{"compound": "Ta2VMoC2", "space_group": "P3m1", "system": "Zr substituting for V, 1 in 4", "method": "N12", "substitution energy [eV]": 0.1}
{"compound": "CoNi3Cu2Al6", "space_group": "Amm2", "system": "lead dopant on an aluminum site (next to 6 Al, 2 Cu and 6 Ni), 1-in-12 replacement", "method": "r²SCAN", "density of states within about 0.4 eV of the Fermi level [states/eV per atom]": 0.356}
{"compound": "Hf5Pd3", "space_group": "P4/mmm", "system": "(110) surface plane, t_film = 11.4 Å", "method": "rev-vdW-DF2", "computed band gap [eV]": 0.0}
{"compound": "Sr4Ni3PdIn4", "space_group": "Pm", "method": "PBEsol", "density of states within about 0.4 eV of the Fermi level [states/eV per atom]": 0.621, "energy of mixing from SrPdIn and SrNiIn in the Pnma structure [meV/atom]": 0.971}
{"compound": "Nb2Co", "space_group": "I4/mcm", "system": "(101) surface plane, t_film = 7.7 Å", "method": "HISS+SOC", "remark": "doubtful: it includes the strain energy of another functional's geometry", "surface energy [J/m²]": 2.9}
{"compound": "Mg2Pd3Sb", "space_group": "P-3m1", "system": "(10-10) surface plane, t_film = 7.8 Å", "method": "r²SCAN", "computed band gap [eV]": 0.0}
{"compound": "Ca2Ir2Ga", "space_group": "Immm", "method": "r²SCAN", "lattice constant a [Å]": 4.027, "lattice constant b [Å]": 5.673, "lattice constant c [Å]": 8.958, "density [g/cm³]": 8.671, "mean distance to the nearest neighbour [Å]": 2.728, "shortest distance between two atoms [Å]": 2.542}
{"compound": "WMo3Se4Te4", "space_group": "Cm", "system": "2D sheet, layer count 2", "method": "r2SCAN+D3(BJ)-ATM", "cleavage energy [J/m²]": 0.4}
{"compound": "Ta3TiCu6Ga2", "space_group": "Cm", "method": "r²SCAN", "volume [Å³ per atom]": 14}
{"compound": "CdZn3Se2Te2", "space_group": "Pmm2", "system": "neutral missing zinc atom (next to 4 Se), simulation box of 32 atoms", "method": "r²SCAN", "mean outward shift of the defect site's first shell of neighbours [Å]": -0.034, "largest shift of a host atom [Å]": 0.128}
{"compound": "RuPS", "space_group": "P21/c", "system": "(100) surface, 16.0 Å film", "method": "HSE06", "mean distance to the nearest neighbour [Å]": 2.220, "distance between the film's outermost nuclei [Å]": 14.00, "shortest distance between two atoms [Å]": 2.178}
{"compound": "zinc tetracyanidoborate", "system": "neutral missing carbon atom (site 2 of 2) in a sheet, simulation box of 19 atoms", "method": "HSE06", "height between the outermost atoms [Å]": 9.575}